According to DFT (PBE), CaFeOS (Cmc2₁) has a ΔHf of -1.64 eV per atom.
In experiments on CuBr (F-43m), the C11 is 43.5 GPa, the C12 is 34.9 GPa and the C44 is 14.7 GPa. According to SevenNet-0 (machine-learned potential), gamma-copper(I) bromide (F4̄3m) has a G_VRH of 8.13 GPa, a VRH Young's modulus of 23.22 GPa, a C11 of 57.08 GPa, a C12 of 50.98 GPa, a C44 of 15.30 GPa and a ν_VRH of 0.427.